First-principles data

bixbyite In₂O₃, Zn_{In}–Al_{In}, charge 0, spin 1/2, on the In site with 6 O at a mean 2.18 Å and the In site with 6 O at a mean 2.19 Å, about C1 symmetry, nucleus: In with 6 O at 2.11 to 2.28 Å, 4.69 Å from the atom with the most spin
functional: PBEsol on HSE06 geometries
remark: a lower, rearranged state exists; the isotropic part lacks core polarization
isotropic hyperfine coupling constant a_iso for ¹¹⁵In: -44.2 MHz
anisotropic ¹¹⁵In hyperfine interaction constant b (A∥ = a + 2b): 2.75 MHz

α-Al₂O₃ in R-3c, No. 167, La_{Al}–La_{Al}, charge -1, spin 1/2, about C1 symmetry, nucleus: Al with 6 O at 1.80 to 2.06 Å, 3.39 Å from the atom with the most spin
functional: r²SCAN on HSE06 geometries
quadrupole coupling constant CQ(²⁷Al): -11.1 MHz
net unpaired spin inside the atomic Voronoi polyhedron: 0.006 electrons

gas-phase formation of GaH₂(C₂H₅) and C₂H₆ from GaH(C₂H₅)₂ and H₂ by protonolysis
functional: ωB97X-D3(BJ)
Ga–C bond distance (reacting bond, first reactant): 1.97 Å
Mayer bond order in reactant 1 of the Ga–C bond involved in the reaction: 1.01
Hirshfeld charge of Ga in the first reactant: 0.46 e
second-reactant H-H bond length for the bond that reacts: 0.76 Å
Mayer bond order of the reactive hydrogen–hydrogen bond in reactant 2: 1.00

reaction Al(acac)I* → Al(acac)* + I* on Al/Cu-terminated η2-CuAl(001) (axes b < c < a), acac: acetylacetonate
functional: harmonic transition-state theory on RPBE//rev-vdW-DF2
lg(k_fwd/s⁻¹) at 200 °C: 5.6
lg(k_fwd/s⁻¹) at 300 °C: 6.8
lg(k_fwd/s⁻¹) at 400 °C: 7.6
base-10 logarithm of the per-site reverse rate constant in s⁻¹ at 300 °C and unit coverages: 10.8

cubic BN (F-43m) containing 2.7×10²¹ cm⁻³ substitutional C on N sites (3.12% site fraction), periodic array of neutral dopants, at the undoped r2SCAN lattice, site symmetry -43m, no spin-orbit coupling
functional: TASK on r²SCAN geometries
remark: not checked against measurements; another form is close in energy, and other methods may prefer it
E_VBM − EF (pristine host, rigid bands, equal hole concentration): 0.329 eV
rigid-band density of states at the Fermi level of the undoped host at the same hole concentration: 1.2e+22 per eV per cm³

clean monoclinic HfO₂(-111) surface, ligand transfer O* + GeF4 → O-GeF3* + F*, which hands F to a top Hf atom (originally bonded to 6 O), 1.31 nm² cell
functional: ωB97M-V//r²SCAN+rVV10
remark: not checked against measurements
ΔE_ads before reaction (negative if bound): -2.85 eV
ΔE_rxn (separated reactants → product): -2.76 eV

gas-phase ligand exchange between RhCl(CO)₂ and GeH₄ to form RhH(CO)₂ and GeH₃Cl
functional: CCSD(T)//ωB97X-D3(BJ)
remark: not checked against measurements; its basis overbinds saddles with such heavy atoms, so the barrier is probably too low
ΔHTS (298 K, singlet, step 1 of 2, vs. separated reactants): -78.1 kJ mol⁻¹

reaction vtms* → Si(CH3)3* + CH2CH* on Al/Cu-terminated θ-CuAl2(101), vtms: vinyltrimethylsilane, SiC5H12
functional: optB88-vdW//rev-vdW-DF2
remark: the same calculation in rev-vdW-DF2 missed its lab check; the surface itself rearranges
barrier height from the adsorbed reactant to the transition state: 1.31 eV
transition-state energy relative to the gas-phase reactant: 0.33 eV

rearranged form of amorphous InGaZnO4 with OH, then modified (added HF: 0.9 per nm²), recoil ejection of F from the surface, kick along the outward normal to the F atom, which has 1 F-Ga bond to the surface and lies 0.22 Å below the highest atom, 1.16 nm² cell at 0 K, one trajectory after a recoil of 5.699 eV
functional: r²SCAN molecular dynamics
remark: the fragment may still share charge with the slab where its flight was stopped; a learned potential made the glass
potential energy gain after 7.27 fs: 0.86 eV
potential energy gain after 15.44 fs: 2.01 eV
potential energy gain after 24.42 fs: 2.87 eV
potential energy gain after 33.42 fs: 3.41 eV
potential energy gain after 45.42 fs: 3.73 eV
potential energy gain after 57.42 fs: 3.86 eV

bare (111)-oriented aluminum surface, ordered monolayer of the carboxylic acid C7H6O2 (R-COOH → RCOO* + ½ H2, R = phenyl), 4.84 molecules per nm², 2 per cell
functional: r²SCAN+rVV10 on rev-vdW-DF2 geometries
remark: not checked against measurements; a thicker slab binds a little more weakly
reaction energy per molecule relative to the uncoated surface and gas-phase molecules (negative = favorable): -2.20 eV

gas-phase reaction of the precursor Ir(hfac)(CO) with the co-reactant H₂O, giving IrH(hfac)(OH)(CO) by oxidative addition, hfac: hexafluoroacetylacetonate
functional: ωB97X-D3(BJ)
q(Ir) (Hirshfeld, product): 0.30 e

the gas-phase protolysis Co(CH2CHCH2)(CO)3 + (CH3)2NNH2 → Co(CH3N(CH3)NH)(CO)3 + CH3CHCH2
functional: ωB97M-V//ωB97X-D3(BJ)
remark: this method missed its lab check on activation energies
activation enthalpy ΔH‡ at 298 K for the singlet pathway from isolated reactants: 96.8 kJ mol⁻¹